Calculated properties

Compound; System; Functional; Remark; Result
bare Mo(110) as against amorphous SiO2 with 4.1 × 10¹⁴ OH/cm²; initial uptake of (benzene)(1,3-cyclohexadiene)ruthenium with no inhibitor, precursor pressure at the surface 10 Pa; transition-state theory on optB88-vdW//r²SCAN+rVV10 (no better than guessing on published processes); "r2SCAN+rVV10 missed its lab check on sticking probabilities; first steps on ideal surfaces, not a film's selectivity; one patch of a glass that a learned potential made; the limits are for a further step that takes 1 s or no time; the slab has a lower form; this approach missed its lab check on selectivity; uptake on Mo(110) may be too high; uptake on SiO2 may be too low"; "lower bound on the base-10 logarithm of the uptake rate on Mo(110) relative to SiO2 at 150 °C 0.0; lower bound on the base-10 logarithm of the uptake rate on Mo(110) relative to SiO2 at 250 °C 0.6; lower bound on the base-10 logarithm of the uptake rate on Mo(110) relative to SiO2 at 350 °C 1.3; upper bound on log10 of the uptake-rate ratio, Mo(110) to SiO2, at 150 °C 1.1; upper bound on log10 of the uptake-rate ratio, Mo(110) to SiO2, at 250 °C 4.5; upper bound on log10 of the uptake-rate ratio, Mo(110) to SiO2, at 350 °C 6.9"
CH3I on Mo(110); -; RPBE//rev-vdW-DF2; the same calculation in rev-vdW-DF2 missed its lab check; "ΔE_ads (negative for stable adsorption) -0.58 eV; formation energy E_f with respect to gaseous CH4, HI and H2 0.16 eV"
w-AlN; V(Al)-H(i), defect charge -2, Cs point symmetry; PBEsol at r²SCAN's lattice; -; "bond length r(H–N) in the defect centre 1.051 Å; H...N separation between the hydrogen of the defect and the closest acceptor it points towards 2.482 Å"
silanol-terminated SiO2(101) in the α-cristobalite structure, α_OH = 4.9 OH/nm² (single silanols only); "reaction O-SiMe2(NMe2)* + N2H4 → O-SiMe2(NHNH2)* + HNMe2 (co-reactant's ligand exchange; following O-H* + SiMe2(NMe2)2 → O-SiMe2(NMe2)* + HNMe2; the grafted Si is bonded to one O of the surface), surface supercell of 1.63 nm²"; transition-state theory on RPBE//r²SCAN+rVV10; "r2SCAN+rVV10 missed its lab check on barriers; a higher saddle may lie on the way"; "log10 of the rate coefficient in s⁻¹ for crossing the barrier out of the adsorbed state at 100 °C -7.6; log10 of the rate coefficient in s⁻¹ for crossing the barrier out of the adsorbed state at 200 °C -3.4; log10 of the rate coefficient in s⁻¹ for crossing the barrier out of the adsorbed state at 300 °C -0.7; log10 of the rate coefficient in s⁻¹ for crossing the barrier out of the adsorbed state at 400 °C 1.2"